Simulation summary

- rocksalt MgO/ZnO (001) superlattice, 2 and 2 cation planes in turn, stress-free: r2SCAN+rVV10 (remark: not checked against measurements) ΔE vs. 0.5 rocksalt MgO + 0.5 wurtzite ZnO 75.1 meV per formula unit